| Compound | Space group | Case | Functional | Lowest zone-centre optic mode frequency (negative when imaginary) [cm-1] |
|---|---|---|---|---|
| TaLi5O5 | C2/m | - | PBEsol | 114.2 |
| InSbNAs | P3m1 | - | PET-OMat-S (machine-learned potential) | 57.63 |
| HgBaF4 | R-3m | - | PET-MAD-S 1.6 (machine-learned potential) | 46.47 |
| InCu2ScO4 | C2/m | - | PBEsol | 65.21 |
| fluorite-type CoSi2 | Fm-3m | biaxial ε∥ = -0.75%, (001) plane | PBE | 317.5 |
| TiNi | P21/m | biaxial ε∥ = -1.5%, (010) plane | PET-MAD-S 1.6 (machine-learned potential) | 149.7 |
| 4H-Si | P63/mmc | - | LDA | 84.86 |
| Cd3Se2Te | P3m1 | biaxial ε∥ = +2%, (0001) plane | LDA | 27.99 |